1. AlGaInSb$_3$ (No. 156), neutral $\mathrm{V_{Sb}}$ center (next to 1 Al and 3 In), 24 atoms/cell: PBEsol (remark: doubtful: the moment doesn't fit the electron count, so bands are partly filled on this k-mesh) net spin magnetisation per cell 0.552 μB, maximum local spin moment 0.049 μB
2. LaO$_8$Ta$_2$Y (No. 5), $\mathrm{Zr_{Y}}$ center, sublattice concentration 1/4: PBE net spin magnetisation per cell 1 μB, maximum local spin moment 0.296 μB
3. ordered InGa0.5Al0.5O3 (No. 187), In-site Cd (Cd_{In}), substitution level 1/6: PBEsol net spin magnetisation per cell 1 μB, maximum local spin moment 0.089 μB
4. LuScB2O6 (R-3), Ca substituting for Lu, 1 in 4: mBJ net spin magnetisation per cell 1 μB, maximum local spin moment 0.091 μB
5. Ga5P3AsSb (Cm), neutral Ga vacancy (site 5 of 5), 30-atom cell: LDA (remark: doubtful) net spin magnetisation per cell 0.000 μB, maximum local spin moment 0.000 μB
6. CaO$_3$Sr$_2$ (No. 164), $\mathrm{N_{O}}$ center (next to 3 Ca and 3 Sr), -2.4% equibiaxial strain in (0001) ∥ cubic {111}, replacing 1 in every 12: r2SCAN (remark: doubtful) net spin magnetisation per cell 1 μB
7. strontium stannate (SrSnO$_3$) (No. 148), vanadium-on-Sn substitution, sublattice concentration 1/6: PBEsol net spin magnetisation per cell 1 μB, maximum local spin moment 0.913 μB
8. AlAs$_2$In$_2$Sb (No. 119), neutral $\mathrm{V_{Al}}$ center, biaxially strained by -3% in the (001) plane (ordered-cell indices), supercell of 30 atoms: HSE06 net spin magnetisation per cell 1 μB, maximum local spin moment 0.078 μB
9. Ga3AlN4 (Pm), C substituting for N (site 1 of 4), 6.25% C: PBE (remark: doubtful: the moment doesn't fit the electron count, so bands are partly filled on this k-mesh) net spin magnetisation per cell 0.793 μB, maximum local spin moment 0.160 μB
10. MoSe$_2$Te$_2$W (No. 187), $\mathrm{Fe_{Mo}}$ center, sublattice concentration 1/4: rev-vdW-DF2 net spin magnetisation per cell 2.001 μB, maximum local spin moment 2.017 μB
11. tin carbide (SnC) (No. 160), $\mathrm{B_{C}}$ center (site 2 of 5), 5% B-doped: PBE (remark: doubtful) net spin magnetisation per cell 0.481 μB, maximum local spin moment 0.082 μB
12. B$_2$K$_3$Nb$_3$O$_{12}$ (No. 189), neutral $\mathrm{V_{B}}$ center, 40 atoms/cell: PBE (remark: doubtful: the moment doesn't fit the electron count, so bands are partly filled on this k-mesh) net spin magnetisation per cell 1.222 μB, maximum local spin moment 0.072 μB